Relaxed structures from a DFT study of Ge on P's site at the In core of the 30° Shockley partial in InP (F-43m)

They can include metastable forms and reference structures, such as a clean host or a free molecule. Learned potentials proposed many of the starting structures, and made any amorphous part.

The defect in the dipole's cell (GeIn288P287, net moment 1 μB), relaxed in r2SCAN:
576
Lattice="22.3452 -20.4671 0.9988 21.172 20.4671 -0.9253 0 0 16.707" pbc="T T T"
P 13.005 9.782 -0.404
In 27.543 7.226 -0.257
P 27.51 9.78 -0.257
In 15.429 10.634 -0.276
In 29.906 10.644 -0.342
P 15.464 13.194 -0.253
P 17.893 6.389 -0.227
P 25.14 6.375 -0.195
In 20.311 7.229 -0.192
P 20.282 9.784 -0.208
In 22.694 10.631 -0.203
P 22.698 13.187 -0.164
In 17.885 14.044 -0.174
In 25.103 14.038 -0.199
In 25.213 3.82 -0.135
P 17.973 16.603 -0.081
P 25.133 16.593 -0.115
In 20.392 17.468 -0.058
In 15.859 0.442 0.034
In 22.942 0.413 0.026
P 13.521 -0.48 0.139
In 28.008 -2.993 0.233
Ge 32.981 -3.725 0.345
In 13.548 -3.034 0.293
In 11.176 -6.566 0.483
In 32.953 -6.319 0.479
P 11.226 -4.051 0.494
P 8.737 -7.282 0.62
In 6.348 -3.005 0.738
In 35.417 -2.959 0.852
P 6.394 -0.442 0.872
In 4.061 0.47 0.993
P 42.965 -0.44 1.099
In 40.572 0.425 1.162
P 4.408 3.004 1.244
P 35.696 -0.401 1.292
In 6.86 3.834 1.304
P 6.921 6.388 1.42
In 35.96 3.906 1.509
P 9.975 -0.637 1.631
P 35.974 6.451 1.554
In 9.36 7.207 1.618
P 11.892 2.921 1.717
P 33.546 3.146 1.714
In 31.141 7.292 1.701
P 31.13 9.836 1.73
In 11.802 10.661 1.675
In 14.303 3.825 1.844
P 14.245 6.379 1.764
P 28.757 6.398 1.828
P 16.652 9.788 1.823
In 26.307 10.631 1.838
In 28.809 3.841 1.883
P 21.522 6.378 1.904
In 16.667 7.231 1.852
In 23.932 7.226 1.893
P 23.902 9.782 1.882
In 19.071 10.635 1.88
P 19.092 13.193 1.917
P 26.304 13.186 1.874
In 21.505 14.045 1.934
P 19.181 2.976 1.954
P 26.42 2.97 1.959
In 21.593 3.823 1.969
P 21.572 16.603 2.027
In 23.98 17.47 1.999
P 24.176 -0.441 2.112
P 31.288 -0.431 2.065
In 12.244 0.411 2.142
In 19.346 0.427 2.134
In 26.576 0.414 2.074
In 33.549 0.655 2.134
In 21.942 -16.616 2.247
P 16.946 -0.428 2.184
P 19.535 -17.48 2.293
P 22.008 -14.058 2.333
In 24.424 -13.207 2.339
In 21.997 -6.39 2.338
P 21.926 -3.836 2.262
In 17.101 -2.98 2.298
In 24.342 -2.994 2.269
In 17.209 -13.184 2.394
P 17.203 -10.632 2.424
P 24.446 -10.649 2.371
In 19.613 -9.789 2.374
In 26.868 -9.802 2.415
P 19.584 -7.235 2.357
P 26.86 -7.243 2.385
In 14.752 -6.402 2.446
In 29.289 -6.387 2.447
P 14.707 -3.847 2.407
P 29.209 -3.825 2.379
In 31.656 -2.988 2.404
In 9.963 -3.101 2.476
P 31.728 -10.69 2.56
In 12.374 -9.815 2.565
P 12.356 -7.266 2.608
P 34.167 -7.248 2.603
In 7.532 -6.434 2.716
In 36.589 -6.404 2.824
P 7.56 -3.883 2.776
In 7.825 0.432 2.803
P 36.688 -3.841 2.92
In 39.118 -3.018 3.023
P 2.976 -0.437 3.101
P 39.381 -0.46 3.24
In 0.588 0.438 3.16
In 37.018 0.426 3.336
P 8.136 2.93 3.376
P 37.12 2.993 3.571
In 10.594 3.726 3.745
P 10.586 6.307 3.729
In 34.776 7.276 3.661
In 32.343 3.999 3.803
P 32.345 6.522 3.795
In 13.005 7.205 3.839
P 13.012 9.773 3.781
In 29.922 10.661 3.83
In 27.547 7.245 3.918
P 27.521 9.799 3.918
In 15.431 10.637 3.904
P 15.458 13.2 3.927
P 15.526 2.969 3.97
P 30.005 3.005 3.978
In 17.952 3.819 4.027
In 25.21 3.826 4.038
P 17.887 6.375 3.951
P 25.147 6.382 3.979
In 20.305 7.224 3.987
P 20.285 9.782 3.968
In 22.698 10.635 3.974
P 22.715 13.194 4.011
In 17.881 14.039 4.009
In 25.123 14.054 3.977
In 30.087 0.44 4.133
P 22.811 2.971 4.064
P 17.96 16.598 4.116
P 25.194 16.616 4.059
In 20.375 17.462 4.127
P 20.58 -0.437 4.207
P 27.723 -0.45 4.207
In 15.66 0.425 4.235
In 22.974 0.419 4.19
P 23.133 -17.472 4.334
In 25.554 -16.609 4.339
In 20.718 -2.989 4.345
In 18.346 -16.611 4.394
P 25.63 -14.053 4.433
In 20.805 -13.201 4.428
P 23.207 -7.24 4.436
In 18.378 -6.394 4.448
P 18.316 -3.84 4.379
P 25.545 -3.844 4.388
In 27.963 -3 4.429
P 13.22 -0.435 4.368
P 18.395 -14.052 4.472
In 28.056 -13.205 4.499
P 20.814 -10.643 4.461
P 28.092 -10.644 4.515
In 16.002 -9.796 4.524
In 23.23 -9.796 4.456
P 15.974 -7.246 4.518
In 25.629 -6.401 4.46
In 13.475 -2.985 4.474
P 13.601 -10.651 4.62
In 30.522 -9.792 4.625
P 30.534 -7.22 4.564
P 32.982 -3.746 4.578
In 11.113 -6.357 4.67
In 32.963 -6.33 4.656
P 11.058 -3.766 4.687
P 8.732 -7.254 4.795
In 6.436 -2.997 4.906
In 35.442 -3.005 5
P 6.739 -0.438 4.997
In 4.294 0.431 5.136
P 42.887 -0.443 5.291
In 33.548 0.66 5.296
P 35.794 -0.465 5.415
In 40.501 0.432 5.37
P 4.447 2.985 5.41
In 6.886 3.821 5.461
P 6.934 6.382 5.583
In 35.966 3.911 5.672
P 35.974 6.454 5.74
P 33.56 3.127 5.849
In 9.367 7.21 5.785
In 11.8 10.67 5.842
P 11.842 2.886 5.925
P 14.233 6.354 5.949
In 31.133 7.303 5.903
P 31.126 9.844 5.912
In 14.276 3.792 6.034
In 28.788 3.858 6.049
P 28.747 6.411 6.006
In 16.658 7.217 6.028
P 16.651 9.777 5.998
In 26.306 10.626 6.015
P 19.188 2.975 6.127
P 26.404 2.975 6.136
In 21.599 3.822 6.144
P 21.525 6.377 6.078
In 23.934 7.223 6.068
P 23.901 9.778 6.058
In 19.071 10.626 6.056
P 19.097 13.185 6.09
P 26.299 13.179 6.057
In 21.51 14.044 6.106
P 31.422 -0.405 6.19
P 21.582 16.602 6.194
In 23.989 17.479 6.158
P 16.967 -0.438 6.28
P 24.141 -0.444 6.306
In 19.361 0.425 6.268
In 26.528 0.42 6.28
In 21.931 -16.611 6.429
P 19.52 -17.477 6.476
P 22.003 -14.054 6.512
In 24.418 -13.195 6.518
P 24.448 -10.639 6.547
P 19.579 -7.236 6.542
In 21.993 -6.394 6.521
P 14.707 -3.857 6.533
P 21.914 -3.839 6.452
P 29.25 -3.815 6.537
In 17.099 -2.989 6.453
In 24.324 -2.995 6.459
In 17.21 -13.184 6.573
P 17.202 -10.632 6.61
In 19.612 -9.79 6.556
In 26.872 -9.794 6.595
P 26.866 -7.234 6.562
In 14.757 -6.411 6.604
In 29.294 -6.381 6.634
In 31.684 -2.947 6.594
In 12.104 0.404 6.564
P 31.73 -10.684 6.734
In 12.373 -9.821 6.701
P 12.358 -7.274 6.697
P 34.164 -7.225 6.782
In 7.527 -6.449 6.905
In 9.928 -3.1 6.916
In 36.594 -6.399 7.012
P 7.53 -3.903 6.996
P 36.645 -3.834 7.12
In 39.086 -2.998 7.2
P 3.007 -0.425 7.189
In 7.683 0.45 7.23
In 0.611 0.438 7.278
P 39.278 -0.437 7.439
In 36.883 0.46 7.58
P 8.092 2.968 7.578
P 9.933 -0.628 7.742
P 37.092 3.012 7.757
In 34.759 7.287 7.843
In 10.563 3.748 7.941
P 10.576 6.325 7.907
In 32.347 3.906 7.966
P 32.351 6.458 7.959
In 12.999 7.216 8.012
P 13.008 9.787 7.951
In 29.906 10.645 8.013
P 15.558 2.97 8.143
P 29.985 3.007 8.132
P 17.896 6.386 8.127
In 27.538 7.233 8.104
P 20.286 9.781 8.146
P 27.509 9.786 8.099
In 15.434 10.635 8.077
P 15.466 13.198 8.101
In 30.159 0.461 8.241
P 22.804 2.969 8.247
In 17.969 3.836 8.199
In 25.207 3.823 8.225
P 25.137 6.378 8.161
In 20.314 7.227 8.163
In 22.698 10.629 8.151
P 22.702 13.185 8.19
In 17.89 14.043 8.178
In 25.106 14.037 8.155
P 25.137 16.592 8.237
P 27.772 -0.437 8.349
P 17.966 16.603 8.271
In 20.388 17.471 8.293
P 20.529 -0.432 8.395
In 15.862 0.439 8.388
In 22.933 0.416 8.38
P 23.142 -17.473 8.501
In 25.564 -16.611 8.498
In 20.692 -2.985 8.525
P 13.523 -0.481 8.493
In 18.329 -16.616 8.578
P 25.634 -14.055 8.598
In 20.801 -13.203 8.608
P 20.818 -10.646 8.639
In 23.233 -9.796 8.635
P 23.214 -7.24 8.612
In 18.362 -6.39 8.627
In 25.634 -6.395 8.639
P 18.287 -3.834 8.559
P 25.568 -3.838 8.555
In 13.549 -3.035 8.646
In 27.99 -2.986 8.597
P 18.391 -14.057 8.651
In 28.063 -13.218 8.667
P 28.093 -10.654 8.69
In 15.984 -9.792 8.704
P 15.953 -7.237 8.699
P 30.529 -7.227 8.747
P 32.976 -3.749 8.736
P 13.572 -10.625 8.799
In 30.521 -9.8 8.805
In 11.176 -6.566 8.837
In 32.953 -6.331 8.844
P 11.227 -4.051 8.847
P 8.737 -7.281 8.974
In 6.352 -3.005 9.091
In 35.416 -2.937 9.205
P 6.396 -0.442 9.226
In 4.063 0.472 9.346
P 42.944 -0.436 9.445
In 40.544 0.424 9.509
P 35.609 -0.396 9.622
P 4.41 3.006 9.598
In 6.862 3.837 9.658
P 6.923 6.392 9.774
In 35.922 3.89 9.872
P 35.968 6.44 9.91
P 9.976 -0.638 9.986
P 33.519 3.123 10.043
In 9.362 7.209 9.971
In 11.799 10.672 10.021
P 11.893 2.92 10.07
P 14.248 6.375 10.114
In 31.142 7.287 10.058
P 31.13 9.832 10.084
In 14.305 3.821 10.196
In 28.813 3.838 10.247
P 28.757 6.396 10.181
In 16.669 7.229 10.204
P 16.656 9.786 10.174
P 23.903 9.781 10.239
In 19.074 10.633 10.232
In 26.308 10.631 10.196
P 26.305 13.186 10.23
P 31.257 -0.455 10.343
P 19.183 2.975 10.31
P 26.42 2.971 10.313
In 21.595 3.823 10.328
P 21.523 6.377 10.26
In 23.933 7.225 10.251
P 19.095 13.191 10.268
In 21.507 14.045 10.286
In 23.983 17.471 10.349
In 26.564 0.415 10.432
P 21.576 16.604 10.373
P 16.948 -0.428 10.54
P 24.166 -0.442 10.465
In 12.245 0.41 10.496
In 19.348 0.427 10.492
P 19.525 -17.483 10.646
In 21.934 -16.618 10.6
P 21.918 -3.838 10.615
In 24.331 -2.994 10.623
P 22.005 -14.06 10.687
In 17.2 -13.19 10.75
In 24.422 -13.209 10.693
P 24.445 -10.65 10.724
In 19.61 -9.793 10.728
P 19.581 -7.238 10.71
P 26.856 -7.246 10.739
In 21.994 -6.393 10.692
P 29.226 -3.838 10.713
In 17.1 -2.981 10.654
In 33.502 0.655 10.687
P 17.2 -10.637 10.778
In 26.868 -9.805 10.771
In 14.751 -6.403 10.801
In 29.282 -6.396 10.819
P 14.706 -3.847 10.762
In 9.964 -3.102 10.831
In 31.652 -2.962 10.753
P 31.729 -10.684 10.917
In 12.373 -9.816 10.92
P 12.355 -7.267 10.962
P 34.163 -7.221 10.961
In 7.533 -6.435 11.071
P 7.562 -3.884 11.13
In 36.597 -6.4 11.181
In 7.826 0.431 11.156
P 36.658 -3.839 11.275
In 39.104 -3.013 11.368
P 2.97 -0.436 11.449
In 0.578 0.437 11.506
P 39.363 -0.46 11.587
In 36.972 0.371 11.698
P 8.136 2.929 11.729
P 37.097 2.958 11.919
In 34.772 7.274 12.016
In 10.593 3.725 12.097
P 10.585 6.306 12.081
P 32.345 6.514 12.149
P 13.013 9.769 12.118
In 32.373 3.986 12.161
In 13.005 7.203 12.183
In 29.925 10.655 12.186
P 15.526 2.968 12.324
P 30.026 2.98 12.315
P 17.886 6.375 12.305
P 25.151 6.379 12.336
In 20.305 7.225 12.342
In 27.553 7.239 12.276
P 20.285 9.783 12.323
P 27.523 9.795 12.274
In 15.431 10.637 12.252
In 22.697 10.636 12.328
P 15.458 13.198 12.278
In 25.122 14.055 12.331
P 22.816 2.97 12.422
In 17.952 3.819 12.382
In 25.218 3.822 12.398
P 22.714 13.195 12.365
In 17.881 14.04 12.358
P 17.966 16.597 12.449
P 25.192 16.617 12.412
In 30.103 0.403 12.462
In 20.378 17.464 12.47
P 27.721 -0.455 12.551
P 20.586 -0.436 12.565
In 15.661 0.425 12.59
In 22.982 0.418 12.553
P 23.13 -17.473 12.685
In 18.316 -16.627 12.745
In 25.551 -16.61 12.692
P 18.316 -3.84 12.734
P 25.547 -3.848 12.727
In 20.719 -2.989 12.701
P 13.221 -0.436 12.722
P 18.388 -14.064 12.824
P 25.629 -14.054 12.786
In 20.797 -13.208 12.781
P 20.811 -10.648 12.814
In 23.227 -9.8 12.809
P 23.205 -7.243 12.788
In 18.378 -6.394 12.802
In 25.626 -6.404 12.818
In 13.475 -2.986 12.829
In 27.967 -3.004 12.775
In 28.055 -13.205 12.854
P 28.093 -10.645 12.871
In 16.002 -9.797 12.878
P 15.975 -7.246 12.871
P 30.535 -7.221 12.925
P 32.98 -3.725 12.877
P 13.601 -10.652 12.974
In 30.523 -9.792 12.987
In 11.113 -6.358 13.024
In 32.959 -6.31 13.027
P 11.058 -3.767 13.042
P 8.733 -7.258 13.15
In 6.435 -2.997 13.26
P 6.736 -0.438 13.349
In 35.447 -2.986 13.385
In 4.29 0.429 13.486
In 33.577 0.648 13.499
P 42.884 -0.443 13.639
In 40.495 0.428 13.717
P 35.827 -0.472 13.832
P 4.444 2.982 13.762
In 6.883 3.817 13.814
P 6.932 6.377 13.936
In 35.953 3.903 14.021
P 35.979 6.45 14.09
In 9.364 7.206 14.138
P 33.568 3.104 14.217
In 11.803 10.659 14.183
P 11.841 2.886 14.278
P 14.23 6.355 14.299
In 31.14 7.294 14.258
P 16.647 9.778 14.35
P 31.129 9.837 14.268
In 14.274 3.794 14.386
In 28.816 3.834 14.39
P 21.525 6.377 14.433
P 28.757 6.394 14.358
In 16.655 7.219 14.38
In 23.935 7.223 14.421
P 23.9 9.779 14.412
In 19.067 10.629 14.408
In 26.306 10.625 14.369
P 19.093 13.188 14.443
P 26.297 13.178 14.411
P 31.443 -0.369 14.52
P 19.189 2.976 14.482
P 26.422 2.968 14.491
In 21.6 3.823 14.499
In 21.506 14.045 14.458
P 21.579 16.604 14.543
In 23.986 17.479 14.51
P 16.968 -0.437 14.635
In 19.363 0.426 14.624
In 26.559 0.413 14.642
P 24.163 -0.444 14.665
P 19.515 -17.479 14.822
In 21.924 -16.614 14.778
P 21.923 -3.837 14.803
In 17.101 -2.988 14.808
In 24.338 -2.997 14.808
P 22 -14.056 14.863
In 17.21 -13.185 14.925
In 24.415 -13.197 14.871
P 24.445 -10.641 14.9
In 19.613 -9.79 14.909
P 19.581 -7.235 14.895
P 26.867 -7.236 14.914
In 21.995 -6.392 14.874
P 14.709 -3.856 14.887
P 29.246 -3.811 14.864
In 31.682 -2.9 14.924
In 12.103 0.404 14.917
P 17.204 -10.632 14.963
In 26.869 -9.795 14.95
In 14.758 -6.41 14.957
In 29.296 -6.374 14.998
P 31.73 -10.692 15.09
In 12.374 -9.822 15.054
P 12.359 -7.274 15.051
P 34.167 -7.252 15.126
In 7.526 -6.45 15.258
In 9.927 -3.1 15.27
In 36.587 -6.399 15.364
P 7.529 -3.904 15.35
P 36.685 -3.843 15.47
In 39.105 -3.003 15.541
P 3.006 -0.426 15.541
In 0.609 0.436 15.628
In 7.68 0.448 15.582
P 39.319 -0.444 15.809
In 36.934 0.464 15.932
P 8.09 2.966 15.932
P 9.931 -0.628 16.095
P 37.107 3.018 16.102
In 34.764 7.289 16.189
In 10.561 3.746 16.294
In 32.367 3.902 16.306
P 10.575 6.322 16.26
P 32.359 6.455 16.322
In 12.998 7.215 16.365
P 15.555 2.974 16.496
P 30.004 3.006 16.495
In 30.213 0.458 16.593
P 22.809 2.967 16.599
In 17.967 3.838 16.552
P 20.536 -0.432 16.748
P 27.815 -0.437 16.718
In 25.56 -16.616 16.85
P 23.138 -17.475 16.85
In 18.34 -16.611 16.929
P 18.293 -3.832 16.912
P 25.578 -3.835 16.907
In 20.701 -2.984 16.877
P 18.397 -14.053 17.003
P 25.628 -14.061 16.951
In 20.805 -13.2 16.961
In 28.056 -13.228 17.019
P 28.082 -10.668 17.043
P 20.82 -10.643 16.992
In 23.235 -9.794 16.988
P 23.217 -7.237 16.965
In 18.364 -6.388 16.98
In 25.638 -6.393 16.991
In 15.987 -9.79 17.055
P 30.526 -7.254 17.096
P 15.955 -7.235 17.052
P 13.575 -10.624 17.152
In 30.507 -9.811 17.157
